r²SCAN gives LaFeNi (space group Imma) a mean Bader basin volume (La) of 20.4 Å³, a mean Bader basin volume (Ni) of 16.4 Å³ and a mean Bader basin volume (Fe) of 15.5 Å³. HSE gives Mg₂CrNb₂O₈ (space group C2/c, monoclinic) a calculated least direct gap of 1.79 eV. r²SCAN+rVV10 shifted to the HSE06 gap gives RbLi₂AgBr₄ (space group I4̄2m, tetragonal) a refractive index at 589 nm (across c) of 1.80 and a refractive index at 589 nm (along c) of 1.78. r²SCAN predicts that SrPd₂Al₁₀ (space group Cmcm, orthorhombic) has a formation energy of -0.39 eV/atom. r²SCAN + SOC predicts that CoPd₃ (space group P4/mmm, tetragonal) has an orbital moments (spins along c, Co) of 0.110 μB and an orbital moments (spins along a, Co) of 0.086 μB. r²SCAN+rVV10 gives Ba₂CaYSe₄ (space group P2/m, monoclinic) a unscreened plasma energy of free electrons of 3.22 eV, a least unscreened plasma energy over polarisations of 3.06 eV, a lowest plasmon of 1.39 eV, an interband onset of 0.67 eV, a width of clear window above plasmon of 1.88 eV and a sunlight absorbed by an opaque piece of 70 %. r²SCAN+rVV10 predicts that alpha-K₂Hg₃Ge₂S₈ has an electrons per atom (filled shells, Ge 4p) of 2.2, an electrons per atom (filled shells, S 3p) of 4.8 and a band centre from the valence band top (filled shells, S 3p) of -2.41 eV. r²SCAN gives Ta₃Co₃C (space group Fd3̄m, cubic) a plasma frequency of 2.57 eV, a rms Fermi velocity of 1.84 ×10⁵ m/s, a resistivity times mean free path of 15.5 ×10⁻¹⁶ Ω m² and a spin polarisation of current of 39 %. r²SCAN+rVV10 predicts that Ag2SbSeS2 (space group Cmc21) has a field gradient Vzz (Se) of 34.0 ×10²¹ V/m², a field gradient's asymmetry (Se) of 0.37, a field gradient Vzz (S) of 13.0 ×10²¹ V/m², a field gradient's asymmetry (S) of 0.43, a quadrupole coupling size (S) of 21.8 MHz and a highest NQR line (S) of 11.2 MHz. r²SCAN gives LaGe₅ (space group Immm, orthorhombic) an elastic constant (C44) of 35.4 GPa, an elastic constant (C55) of 43.1 GPa and an elastic constant (C66) of 43.2 GPa. r²SCAN predicts that IrPt₂Ge₄ (space group C2/m, monoclinic) has a states at the Fermi level per eV per atom of its element (Ir 5d) of 0.31, a states at the Fermi level per eV per atom of its element (Pt 5d) of 0.14, a states at the Fermi level per eV per atom of its element (Ge 4s) of 0.033 and a states at the Fermi level per eV per atom of its element (Ge 4p) of 0.19. r²SCAN predicts that Pt2ZrIn (space group Pmmn) has a states at the Fermi level of 0.56 per eV per atom.